Calculated properties

We ran r²SCAN on Ti₉Si₁₂Se₂S in F222 and found that its mass per unit volume is 4.43 g/cm^3, its energy above the lowest-energy combination of other phases is 27 meV/atom, its cohesive energy Ec is 5.18 eV per atom and its D(EF) is 0.30 per eV per atom.
When Rb₂NbO₃ in C2/m is calculated with r²SCAN, the mass per unit volume is 4.69 g/cm^3, the energy above the lowest-energy combination of other phases is 77 meV/atom and the cohesive energy Ec is 5.01 eV per atom.
We ran r²SCAN+rVV10 on Y₂CClF in P321 and found that its mass per unit volume is 4.24 g/cm^3, its energy above the lowest-energy combination of other phases is 60 meV/atom and its cohesive energy Ec is 5.97 eV per atom.
We ran r²SCAN on Lu₂RuAl in Fm-3m and found that its mass per unit volume is 10.02 g/cm^3, its energy above the lowest-energy combination of other phases is 111 meV/atom, its cohesive energy Ec is 5.09 eV per atom and its D(EF) is 0.50 per eV per atom.
When Hf7AsO16 in P1 is calculated with r²SCAN, the mass per unit volume is 9.79 g/cm^3, the energy above the lowest-energy combination of other phases is 64 meV/atom and the cohesive energy Ec is 7.30 eV per atom.
We ran r²SCAN on AlSi4C4N in Pmn21 and found that its mass per unit volume is 3.23 g/cm^3, its energy above the lowest-energy combination of other phases is 26 meV/atom and its cohesive energy Ec is 6.29 eV per atom.
We ran r²SCAN on Sc5CoGa2 in Pbam and found that its mass per unit volume is 4.51 g/cm^3, its energy above the lowest-energy combination of other phases is 58 meV/atom, its cohesive energy Ec is 4.27 eV per atom and its D(EF) is 0.44 per eV per atom.
When B₁₄O in R3m is calculated with r²SCAN, the mass per unit volume is 2.40 g/cm^3, the energy above the lowest-energy combination of other phases is 220 meV/atom and the cohesive energy Ec is 6.10 eV per atom.
When Ni₃GeSbAs in Cmcm is calculated with r²SCAN, the mass per unit volume is 8.25 g/cm^3, the energy above the lowest-energy combination of other phases is 20 meV/atom, the cohesive energy Ec is 4.11 eV per atom and the D(EF) is 0.44 per eV per atom.
When In₂AlN₃ in Imm2 is calculated with r²SCAN+rVV10, the mass per unit volume is 6.10 g/cm^3, the energy above the lowest-energy combination of other phases is 49 meV/atom and the cohesive energy Ec is 4.51 eV per atom.
When MgHfB4 in P6/mmm is calculated with r²SCAN, the mass per unit volume is 6.93 g/cm^3, the energy above the lowest-energy combination of other phases is 29 meV/atom, the cohesive energy Ec is 6.07 eV per atom and the D(EF) is 0.11 per eV per atom.
We ran r²SCAN+rVV10 on BiInO₂F₂ in P2/c and found that its mass per unit volume is 7.78 g/cm^3, its energy above the lowest-energy combination of other phases is 24 meV/atom and its cohesive energy Ec is 4.28 eV per atom.
We ran r²SCAN+rVV10 on Cd8SbAs15 in C2 (no spin) and found that its mass per unit volume is 5.87 g/cm^3 and its cohesive energy Ec is 2.59 eV per atom.
We ran r²SCAN+rVV10 on TiBrCl in R3m and found that its mass per unit volume is 3.77 g/cm^3, its energy above the lowest-energy combination of other phases is 22 meV/atom and its cohesive energy Ec is 4.17 eV per atom.
In experiments on CoSi2 (Fm-3m), the density is 4.9 g/cm³ (cubic, 298 K) and the cohesive energy is 341.1 kcal/mol (latent heat of sublimation). When fluorite-type cobalt disilicide is calculated with r²SCAN, the mass per unit volume is 5.10 g/cm^3, the energy above the lowest-energy combination of other phases is -81 meV/atom, the cohesive energy Ec is 5.08 eV per atom and the D(EF) is 0.32 per eV per atom.
We ran HSE06 on SrMn₃GaAl₇Te₁₆ in P1 and found that its mass per unit volume is 4.56 g/cm^3 and its energy above the lowest-energy combination of other phases is 56 meV/atom.
When Ac₃Ru₄Ge₁₃ in Pm-3n is calculated with r²SCAN, the mass per unit volume is 8.39 g/cm^3, the cohesive energy Ec is 4.66 eV per atom and the D(EF) is 0.475 per eV per atom.
We ran r²SCAN on ordered GaSe₀.₅S₀.₅ in P6₃mc and found that its mass per unit volume is 4.32 g/cm^3, its energy above the lowest-energy combination of other phases is 11 meV/atom and its cohesive energy Ec is 3.50 eV per atom.
When La₁₇GdCu₆O₃₆ in Cm is calculated with r²SCAN+U, the mass per unit volume is 6.51 g/cm^3 and the energy above the lowest-energy combination of other phases is 11 meV/atom.
When Cd3Sn2TeI4Br4 in P-3m1 is calculated with r²SCAN+rVV10, the mass per unit volume is 5.48 g/cm^3, the energy above the lowest-energy combination of other phases is 34 meV/atom and the cohesive energy Ec is 2.52 eV per atom.
When La₁₃Ga₁₂ in Immm (treated as non-magnetic) is calculated with r²SCAN+rVV10, the mass per unit volume is 5.83 g/cm^3, the cohesive energy Ec is 4.20 eV per atom and the D(EF) is 0.763 per eV per atom.
When PtCd₄ in Im-3m is calculated with r²SCAN, the mass per unit volume is 8.87 g/cm^3, the energy above the lowest-energy combination of other phases is -12 meV/atom, the cohesive energy Ec is 2.26 eV per atom and the D(EF) is 0.23 per eV per atom.
We ran r²SCAN on CaCu₉In₂ in P4/mbm and found that its mass per unit volume is 8.00 g/cm^3, its energy above the lowest-energy combination of other phases is 33 meV/atom, its cohesive energy Ec is 3.61 eV per atom and its D(EF) is 0.36 per eV per atom.
When Nb₃Te in Pm-3n is calculated with r²SCAN, the mass per unit volume is 9.24 g/cm^3, the energy above the lowest-energy combination of other phases is 26 meV/atom, the cohesive energy Ec is 5.60 eV per atom and the D(EF) is 0.50 per eV per atom.
When La₄GeN₃ in P2₁/m is calculated with r²SCAN, the mass per unit volume is 6.67 g/cm^3, the energy above the lowest-energy combination of other phases is 20 meV/atom, the cohesive energy Ec is 5.60 eV per atom and the D(EF) is 0.33 per eV per atom.
When CuGa₁₅As₁₅I in Cm is calculated with r²SCANh, the mass per unit volume is 5.33 g/cm^3 and the energy above the lowest-energy combination of other phases is 54 meV/atom.
When Ir₄CuB₃ in I4/mcm is calculated with PBEsol, the mass per unit volume is 16.65 g/cm^3, the energy above the lowest-energy combination of other phases is 204 meV/atom and the D(EF) is 0.52 per eV per atom.
Experiment gives CuGeO3 (Pmma) a density of 5.11 g/cm³. When copper germanate in C2/m is calculated with r²SCAN+U, the mass per unit volume is 4.82 g/cm^3 and the energy above the lowest-energy combination of other phases is 33 meV/atom.
We ran r²SCAN on MgCd₂O₃ in Cmc2₁ and found that its mass per unit volume is 5.66 g/cm^3, its energy above the lowest-energy combination of other phases is 85 meV/atom and its cohesive energy Ec is 3.80 eV per atom.
We ran r²SCAN on MgScReN₄ in R3 and found that its mass per unit volume is 4.87 g/cm^3 and its cohesive energy Ec is 5.55 eV per atom.
When GaIr₂O₆ in P4₂/mnm (treated as non-magnetic) is calculated with r²SCAN, the mass per unit volume is 9.78 g/cm^3, the cohesive energy Ec is 5.03 eV per atom and the D(EF) is 0.412 per eV per atom.
We ran r²SCAN on TbScFe2Si4 in P21/m and found that its mass per unit volume is 5.72 g/cm^3 and its D(EF) is 0.334 per eV per atom.